1. NaO6Se2Tl3 (P-3m1): r²SCAN energy separation between the two highest valence bands 0.00 eV
2. BaCaCuTe3 (Cmcm): r2SCAN+rVV10 average volume per atom 31.2 Å3/atom
3. AgSb2Sc (P4/nmm): r²SCAN closest Ag–Sb contact distance 2.89 Å, nearest-neighbour Sb–Sb distance 2.96 Å, closest Sc–Sb contact distance 3.08 Å
4. BNiTa (P21/m): r²SCAN formation enthalpy -0.65 eV/atom
5. Au3Ga4SnSr2 (P-4m2): r²SCAN average volume per atom 22.0 Å3/atom
6. Nb9O25P (C2): HSE06 calculated band gap Eg 3.71 eV
7. Ag2Au6Si (P-62m): r²SCAN Ag 4d partial density of states at the Fermi level per eV per Ag atom 0.034, Au 5d partial density of states at the Fermi level per eV per Au atom 0.072, Si 3p partial density of states at the Fermi level per eV per Si atom 0.27
8. La3CuAl3 (C2/m): r²SCAN absorptive part of the interband relative permittivity at 0.5 eV 75, absorptive part of the interband relative permittivity at 0.75 eV 49, absorptive part of the interband relative permittivity at 1 eV 35, absorptive part of the interband relative permittivity at 1.25 eV 30, absorptive part of the interband relative permittivity at 1.5 eV 29, absorptive part of the interband relative permittivity at 2 eV 24
9. Bi2Se2S (R3m): r2SCAN+rVV10 me* in the ab plane 0.15 m₀, electron mass parallel to the c-axis 2.1 m₀
10. Ce2Te4O11 (C2/c): r2SCAN+U elastic stiffness C11 136 GPa, elastic stiffness C12 30.3 GPa, elastic stiffness C13 32.8 GPa, elastic stiffness C22 89.3 GPa, elastic stiffness C23 39.1 GPa, elastic stiffness C33 67.4 GPa
11. Co2Fe3O24P6Sn (P1): r2SCAN+U mean Bader charge on cobalt atoms 1.61 e, mean Bader charge on iron atoms 2.06 e, mean Bader charge on tin atoms 2.75 e, mean Bader charge on phosphorus atoms 3.90 e, mean Bader charge on oxygen atoms -1.48 e
12. CrS3Sc (R-3): HSE06 calculated minimum vertical gap between the valence and conduction bands 2.04 eV
13. Ca5PbSe6 (C2/m): r2SCAN+rVV10 shifted to the HSE06 gap direct optical absorption onset E_onset at 1 μm⁻¹ 3.66 eV, calculated absorption edge offset above Eg 0.56 eV, direct optical absorption onset E_onset at 10 μm⁻¹ 4.13 eV, direct optical absorption coefficient α at λ = 589 nm 0.00 per μm, ideal solar cell efficiency for a 0.5 μm thick absorber with direct absorption only 0.7 %
14. Ni2Pd4Zn (C2/m): r²SCAN zz component of the Ni electric-field-gradient tensor in its principal axis system -5.31 ×10²¹ V/m², η of the EFG at Ni 0.64, magnitude of the Ni quadrupole coupling constant 20.8 MHz, highest ν_NQR(Ni) 11.1 MHz, zz component of the Zn electric-field-gradient tensor in its principal axis system 1.47 ×10²¹ V/m², η of the EFG at Zn 0.59
15. AuLa5S4 (C2/m): r2SCAN+rVV10 energy width ΔE of the hyperbolic window 0.00 eV, average interband ε₂ between 800 and 2500 nm 29
16. La12Ni6Zn (Im-3): r²SCAN absorptive part of the interband relative permittivity at 3 eV 12, absorptive part of the interband relative permittivity at 5 eV 6.0
17. AlCo8Zr3 (R3m): r²SCAN free-carrier plasma frequency 2.66 eV, rms electron group velocity at EF 1.94 ×10⁵ m/s, bulk resistivity × electron mean free path 16.4 ×10⁻¹⁶ Ω m², ħω_p,min 2.61 eV, max. plasma freq. 2.77 eV, best-axis ρλ 16.0 ×10⁻¹⁶ Ω m²
18. CuGaMg3RhY3 (P-6): r²SCAN absorptive part of the interband relative permittivity at 0.5 eV 87, absorptive part of the interband relative permittivity at 0.75 eV 58, absorptive part of the interband relative permittivity at 1 eV 29, absorptive part of the interband relative permittivity at 1.25 eV 26, absorptive part of the interband relative permittivity at 1.5 eV 25, absorptive part of the interband relative permittivity at 2 eV 22
19. ordered BaCd0.5Zn0.5OSe (P3m1): r²SCAN mean atoms-in-molecules (AIM) basin volume for Ba 26.7 Å3, mean atoms-in-molecules (AIM) basin volume for Cd 21.0 Å3, mean atoms-in-molecules (AIM) basin volume for Zn 14.9 Å3, mean atoms-in-molecules (AIM) basin volume for O 18.1 Å3, mean atoms-in-molecules (AIM) basin volume for Se 34.3 Å3
20. MoPdRh (I4mm): r²SCAN Mo 4d partial density of states at the Fermi level per eV per Mo atom 1.14, Rh 4d partial density of states at the Fermi level per eV per Rh atom 0.89, Pd 4d partial density of states at the Fermi level per eV per Pd atom 0.41
21. MnNiTe6 (R-3): r²SCAN zz component of the Ni electric-field-gradient tensor in its principal axis system -0.57 ×10²¹ V/m², η of the EFG at Ni 0.00, magnitude of the Ni quadrupole coupling constant 2.24 MHz, highest ν_NQR(Ni) 1.12 MHz, zz component of the Mn electric-field-gradient tensor in its principal axis system 1.69 ×10²¹ V/m², η of the EFG at Mn 0.00
22. Ba3Sc2O5Se (P4/mmm): r²SCAN mean Bader charge on barium atoms 1.49 e, mean Bader charge on scandium atoms 2.03 e, mean Bader charge on oxygen atoms -1.42 e, mean Bader charge on selenium atoms -1.43 e
23. Nb2O6Ti (C2): HSE06 calculated band gap Eg 0.00 eV
24. AuBa8Sb5 (I-4): r2SCAN+rVV10 mean Bader charge on barium atoms 1.26 e, mean Bader charge on gold atoms -0.98 e, mean Bader charge on antimony atoms -1.83 e
25. C15H14N4O6 (P-1): r2SCAN+rVV10 shifted to the HSE06 gap n(589 nm) at 37° from the b axis 1.61, index of refraction at 11° to the a-axis for a wavelength of 589 nm 2.48, RI at 589 nm (33° from the c axis) 3.22
26. La2Ni4Ga3Sn (P-4m2): r²SCAN mass density 7.73 g/cm³
27. NiSe4V2 (C2/m): HSE06 calculated minimum vertical gap between the valence and conduction bands 1.14 eV
28. NOY2 (C2/c): r²SCAN D(EF) 0.22 per eV per atom
29. AlBiS (C2/m): r2SCAN+rVV10 absorptive part of the interband relative permittivity at 3 eV 3.9, absorptive part of the interband relative permittivity at 5 eV 6.7
30. GaPdRu2Sc4 (R-3m): r²SCAN closest Sc–Pd contact distance 2.79 Å, closest Sc–Ru contact distance 2.79 Å, closest Sc–Ga contact distance 2.82 Å
31. As2Na8Se (C2/m): HSE06 calculated minimum vertical gap between the valence and conduction bands 0.86 eV, calculated Eg^SOC 0.80 eV
32. Al4Ba2Ge3In (P-4m2): r²SCAN optical reflectivity R at 450 nm 57 %, optical reflectivity R at 550 nm 57 %, optical reflectivity R at 633 nm 56 %, optical reflectivity R at 650 nm 56 %